## low-cristobalite SiO2(101) carrying 4.9 single (Q³) SiOH groups per 100 Å², reaction O-Ta(OEt)4* + H2O → O-Ta(OH)(OEt)3* + EtOH (co-reactant's ligand exchange; following O-H* + Ta(OEt)5 → O-Ta(OEt)4* + EtOH; the grafted Ta is bonded to one O and one OH of the surface), 1.63 nm² cell
HSE06-D3(BJ)//r2SCAN+rVV10 with a ωB97M-V cluster correction results
remark: r2SCAN+rVV10 missed its lab check on barriers
energy barrier relative to the adsorbed reactants: 0.37 eV
E_TS relative to the separated reactants: -0.44 eV
reverse energy barrier from the product state before desorption: 0.11 eV